When monoclinic C10H10CdCl2N2S2 (C2/c, no. 15) is calculated with r²SCAN+rVV10, the electron density-of-states effective mass is 3.9 m_0, the effective density of states in the conduction band at 300 K is 2e+20 per cm³, the energy distance from the lowest conduction band to the next is 0.00 eV, the hole effective mass is 5.6 m_0, the m_dh* is 7.9 m_0 and the 300 K effective density of valence-band states N_V is 5.6e+20 per cm³.
When rhombohedral MnIn3O6 (R-3, no. 148) is calculated with r²SCAN+U, the electron density-of-states effective mass is 0.24 m_0, the effective density of states in the conduction band at 300 K is 3e+18 per cm³, the energy separation to the next conduction band of the same spin is 0.12 eV, the separation between E_c↑ and E_c↓ is 0.08 eV, the hole effective mass is 5.9 m_0 and the m_dh* is 5.4 m_0.
We ran r²SCAN+U on orthorhombic LiTlCo2F8 (Cmmm, no. 65) and found that its electron density-of-states effective mass is 0.74 m_0, its effective density of states in the conduction band at 300 K is 1.6e+19 per cm³, its energy separation to the next conduction band of the same spin is 0.95 eV, its hole effective mass is 44 m_0, its m_dh* is 16 m_0 and its 300 K effective density of valence-band states N_V is 1.6e+21 per cm³.
When monoclinic Bi2Te3 (C2/m, no. 12) is calculated with r²SCAN+rVV10, the electron density-of-states effective mass is 0.30 m_0, the effective density of states in the conduction band at 300 K is 4.2e+18 per cm³, the energy distance from the lowest conduction band to the next is 0.85 eV, the hole effective mass is 0.40 m_0, the m_dh* is 1.4 m_0 and the 300 K effective density of valence-band states N_V is 3.9e+19 per cm³. When Bi2Te3 (R-3m) is measured, the hole mass is 0.21 m_e (300 K).
We ran r2SCAN meta-GGA on trigonal NaGaSiF6 (P312, no. 149) and found that its electron density-of-states effective mass is 2.4 m_0, its effective density of states in the conduction band at 300 K is 9.4e+19 per cm³, its energy distance from the lowest conduction band to the next is 0.71 eV, its hole effective mass is 1.9 m_0, its m_dh* is 2.9 m_0 and its 300 K effective density of valence-band states N_V is 1.2e+20 per cm³.
When Er4OsBr4 (C2/c) is calculated with r²SCAN+rVV10, the electron density-of-states effective mass is 7.3 m_0, the effective density of states in the conduction band at 300 K is 5e+20 per cm³, the energy distance from the lowest conduction band to the next is 0.00 eV, the hole effective mass is 1.8 m_0, the m_dh* is 6.1 m_0 and the 300 K effective density of valence-band states N_V is 3.8e+20 per cm³.
We ran r2SCAN meta-GGA on NaRa4Bi3O12 (Im-3m) and found that its electron density-of-states effective mass is 0.30 m_0, its effective density of states in the conduction band at 300 K is 4.2e+18 per cm³, its energy distance from the lowest conduction band to the next is 3.36 eV, its hole effective mass is 2.9 m_0, its m_dh* is 9.8 m_0 and its 300 K effective density of valence-band states N_V is 7.7e+20 per cm³.
We ran r2SCAN meta-GGA on triclinic Y4Se7S (P1, no. 1) and found that its electron density-of-states effective mass is 0.41 m_0, its effective density of states in the conduction band at 300 K is 6.6e+18 per cm³, its energy distance from the lowest conduction band to the next is 0.71 eV, its hole effective mass is 0.16 m_0, its m_dh* is 1.7 m_0 and its 300 K effective density of valence-band states N_V is 5.5e+19 per cm³.
We ran r2SCAN meta-GGA on triclinic ZnAl2SeS3 (P1, no. 1) and found that its electron density-of-states effective mass is 0.44 m_0, its effective density of states in the conduction band at 300 K is 7.2e+18 per cm³, its energy distance from the lowest conduction band to the next is 0.07 eV, its hole effective mass is 1.5 m_0, its m_dh* is 2.4 m_0 and its 300 K effective density of valence-band states N_V is 9.1e+19 per cm³.
When monoclinic Ba3AsN (C2/m, no. 12) is calculated with r²SCAN+rVV10, the electron density-of-states effective mass is 0.60 m_0, the effective density of states in the conduction band at 300 K is 1.2e+19 per cm³, the energy distance from the lowest conduction band to the next is 0.02 eV, the hole effective mass is 0.40 m_0, the m_dh* is 0.40 m_0 and the 300 K effective density of valence-band states N_V is 6.3e+18 per cm³.
When double perovskite LiSm2OsO6 is calculated with r2SCAN meta-GGA, the electron density-of-states effective mass is 4.1 m_0, the effective density of states in the conduction band at 300 K is 2.1e+20 per cm³, the energy separation to the next conduction band of the same spin is 0.03 eV, the hole effective mass is 3.0 m_0, the m_dh* is 3.1 m_0 and the 300 K effective density of valence-band states N_V is 1.4e+20 per cm³.
When Cu2(HF)2(HF2)F2 (C2/c) is calculated with r2SCAN meta-GGA, the electron density-of-states effective mass is 17 m_0, the effective density of states in the conduction band at 300 K is 1.8e+21 per cm³, the energy separation to the next conduction band of the same spin is 0.00 eV, the separation between E_c↑ and E_c↓ is 1.89 eV, the hole effective mass is 28 m_0 and the m_dh* is 12 m_0.
We ran r2SCAN meta-GGA on hexagonal Dy3CoGaS7 (P63, no. 173) and found that its electron density-of-states effective mass is 4.2 m_0, its effective density of states in the conduction band at 300 K is 2.2e+20 per cm³, its energy separation to the next conduction band of the same spin is 0.49 eV, its hole effective mass is 4.9 m_0, its m_dh* is 4.4 m_0 and its 300 K effective density of valence-band states N_V is 2.3e+20 per cm³.
When monoclinic PtAl2Br8 (C2/m, no. 12) is calculated with r²SCAN+rVV10, the electron density-of-states effective mass is 10 m_0, the effective density of states in the conduction band at 300 K is 8.4e+20 per cm³, the energy distance from the lowest conduction band to the next is 2.42 eV, the hole effective mass is 9.4 m_0, the m_dh* is 11 m_0 and the 300 K effective density of valence-band states N_V is 9.7e+20 per cm³.
We ran r2SCAN meta-GGA on monoclinic CuCrZrS4 (P2/m, no. 10) and found that its electron density-of-states effective mass is 1.0 m_0, its effective density of states in the conduction band at 300 K is 2.7e+19 per cm³, its energy separation to the next conduction band of the same spin is 0.09 eV, its hole effective mass is 0.31 m_0, its m_dh* is 0.48 m_0 and its 300 K effective density of valence-band states N_V is 8.3e+18 per cm³.
We ran r²SCAN+rVV10 on orthorhombic La2AuAlSe5 (Cmc21, no. 36) and found that its electron density-of-states effective mass is 1.6 m_0, its effective density of states in the conduction band at 300 K is 4.9e+19 per cm³, its energy distance from the lowest conduction band to the next is 0.17 eV, its hole effective mass is 0.85 m_0, its m_dh* is 1.6 m_0 and its 300 K effective density of valence-band states N_V is 4.9e+19 per cm³.
When triclinic C6H14N4O6Zn (P-1, no. 2) is calculated with r²SCAN+rVV10, the electron density-of-states effective mass is 2.4 m_0, the effective density of states in the conduction band at 300 K is 9.4e+19 per cm³, the energy distance from the lowest conduction band to the next is 0.09 eV, the m_dh* is 17 m_0, the 300 K effective density of valence-band states N_V is 1.8e+21 per cm³ and the ΔE(VB1–VB2) is 0.03 eV.
We ran r2SCAN meta-GGA on triclinic CsAgBiF6 (P1, no. 1) and found that its electron density-of-states effective mass is 19 m_0, its effective density of states in the conduction band at 300 K is 2.1e+21 per cm³, its energy separation to the next conduction band of the same spin is 3.51 eV, its hole effective mass is 40 m_0, its m_dh* is 15 m_0 and its 300 K effective density of valence-band states N_V is 1.4e+21 per cm³.
We ran r²SCAN+U on TlCrF3 (P4/mbm) and found that its electron density-of-states effective mass is 1.2 m_0, its effective density of states in the conduction band at 300 K is 3.2e+19 per cm³, its energy separation to the next conduction band of the same spin is 0.00 eV, its hole effective mass is 4.4 m_0, its m_dh* is 7.4 m_0 and its 300 K effective density of valence-band states N_V is 5.1e+20 per cm³.
When monoclinic Cs2PbZn2S4 (C2/m, no. 12) is calculated with r²SCAN+rVV10, the electron density-of-states effective mass is 0.77 m_0, the effective density of states in the conduction band at 300 K is 1.7e+19 per cm³, the energy distance from the lowest conduction band to the next is 0.81 eV, the hole effective mass is 1.3 m_0, the m_dh* is 2.2 m_0 and the 300 K effective density of valence-band states N_V is 8.3e+19 per cm³.
When Cs2Nb3O5Cl7 (C2/c) is calculated with r²SCAN+rVV10, the electron density-of-states effective mass is 9.8 m_0, the effective density of states in the conduction band at 300 K is 7.7e+20 per cm³, the energy distance from the lowest conduction band to the next is 0.00 eV, the hole effective mass is 6.5 m_0, the m_dh* is 7.1 m_0 and the 300 K effective density of valence-band states N_V is 4.7e+20 per cm³.
When SrSn(PO4)2 (P-3) is calculated with r2SCAN meta-GGA, the electron density-of-states effective mass is 0.62 m_0, the effective density of states in the conduction band at 300 K is 1.2e+19 per cm³, the energy distance from the lowest conduction band to the next is 3.28 eV, the hole effective mass is 2.7 m_0, the m_dh* is 5.0 m_0 and the 300 K effective density of valence-band states N_V is 2.8e+20 per cm³.
When monoclinic Rb3NaPa2Te6 (C2/m, no. 12) is calculated with r²SCAN+rVV10, the electron density-of-states effective mass is 14 m_0, the effective density of states in the conduction band at 300 K is 1.3e+21 per cm³, the energy separation to the next conduction band of the same spin is 0.00 eV, the m_dh* is 28 m_0, the 300 K effective density of valence-band states N_V is 3.7e+21 per cm³ and the splitting between the top valence band and the next same-spin band is 1.17 eV.
We ran r2SCAN meta-GGA on trigonal SrIrTeO6 (P-31c, no. 163) and found that its electron density-of-states effective mass is 12 m_0, its effective density of states in the conduction band at 300 K is 1e+21 per cm³, its energy separation to the next conduction band of the same spin is 1.90 eV, its hole effective mass is 5.0 m_0, its m_dh* is 6.4 m_0 and its 300 K effective density of valence-band states N_V is 4.1e+20 per cm³.
We ran r²SCAN+U on orthorhombic La3MoO7 (Cmcm, no. 63) and found that its electron density-of-states effective mass is 1.2 m_0, its effective density of states in the conduction band at 300 K is 3.2e+19 per cm³, its energy separation to the next conduction band of the same spin is 0.22 eV, its hole effective mass is 2.8 m_0, its m_dh* is 4.0 m_0 and its 300 K effective density of valence-band states N_V is 2e+20 per cm³.
When monoclinic Li2Mn3RhO8 (C2/m, no. 12) is calculated with r²SCAN+U, the electron density-of-states effective mass is 0.56 m_0, the effective density of states in the conduction band at 300 K is 1.1e+19 per cm³, the energy separation to the next conduction band of the same spin is 0.27 eV, the separation between E_c↑ and E_c↓ is 0.83 eV, the hole effective mass is 2.5 m_0 and the m_dh* is 1.8 m_0.
We ran r²SCAN+rVV10 on C8H10Mn3N8O10 (P21/c) and found that its electron density-of-states effective mass is 10 m_0, its effective density of states in the conduction band at 300 K is 8.5e+20 per cm³, its energy separation to the next conduction band of the same spin is 0.00 eV, its m_dh* is 16 m_0, its 300 K effective density of valence-band states N_V is 1.6e+21 per cm³ and its splitting between the top valence band and the next same-spin band is 0.45 eV.
When trigonal PaO2F (P3m1, no. 156) is calculated with r2SCAN meta-GGA, the electron density-of-states effective mass is 36 m_0, the effective density of states in the conduction band at 300 K is 5.5e+21 per cm³, the energy distance from the lowest conduction band to the next is 0.00 eV, the hole effective mass is 1.4 m_0, the m_dh* is 2.0 m_0 and the 300 K effective density of valence-band states N_V is 7e+19 per cm³.
We ran r²SCAN+U on orthorhombic Na5MnZr2F15 (Cmcm, no. 63) and found that its electron density-of-states effective mass is 7.1 m_0, its effective density of states in the conduction band at 300 K is 4.7e+20 per cm³, its energy separation to the next conduction band of the same spin is 0.00 eV, its hole effective mass is 21 m_0, its m_dh* is 13 m_0 and its 300 K effective density of valence-band states N_V is 1.2e+21 per cm³.
We ran r2SCAN meta-GGA on Na2BaMg(PO4)2 (P-3m1) and found that its electron density-of-states effective mass is 0.48 m_0, its effective density of states in the conduction band at 300 K is 8.3e+18 per cm³, its energy distance from the lowest conduction band to the next is 1.58 eV, its hole effective mass is 4.4 m_0, its m_dh* is 11 m_0 and its 300 K effective density of valence-band states N_V is 9.6e+20 per cm³.
When alpha-VO(TeO3) is calculated with r²SCAN+U, the electron density-of-states effective mass is 3.8 m_0, the effective density of states in the conduction band at 300 K is 1.8e+20 per cm³, the energy separation to the next conduction band of the same spin is 0.00 eV, the separation between E_c↑ and E_c↓ is 0.65 eV, the hole effective mass is 2.7 m_0 and the m_dh* is 2.0 m_0.
When monoclinic Li2Ti2O5 (C2/m, no. 12) is calculated with r2SCAN meta-GGA, the electron density-of-states effective mass is 3.5 m_0, the effective density of states in the conduction band at 300 K is 1.7e+20 per cm³, the energy distance from the lowest conduction band to the next is 0.73 eV, the hole effective mass is 2.6 m_0, the m_dh* is 6.1 m_0 and the 300 K effective density of valence-band states N_V is 3.7e+20 per cm³.